First-principles data

At the r2SCAN meta-GGA level, Ge at the Σ5 symmetric tilt grain boundary on the (310) plane with [001] tilt axis in fcc Rh (Rh substitutional site, 2.3 Å off the boundary plane, 1 solute/0.91 nm²) (remark: this method missed its lab check) shows a segregation energy ΔE_seg from a bulk Rh substitutional site (negative if bound) of -0.15 eV.
According to r2SCAN meta-GGA, fluorine at the coincidence-lattice interface of rhodium (111) with the oxygen-terminated (0001) face of α-quartz SiO₂ (most stable interstitial site that displaces no host atom, one solute atom per 0.81 nm², matched at 13:4 surface cells, rotated by 13.9°, SiO2 strained by -1.5% and -1.5%) (remark: not checked against measurements; an idealized interface, with no sites tried inside the SiO2; a lower, rearranged form isn't counted) has a segregation energy ΔE_seg from a bulk Rh substitutional site (negative if bound) of -3.03 eV.
At the DFT (PBEsol) level, Al at the coincidence interface of Rh(111) with Ti(0001) (one solute atom per 1.00 nm², matched at 16:13 surface cells, rotated by 13.9°, Ti strained by 1.6% and 1.6%) (remark: not checked against measurements; an idealized interface, with no sites tried inside the Ti) shows a min E_seg vs. substitutional solute in bulk Rh (E_seg < 0: segregation favored) of -0.03 eV.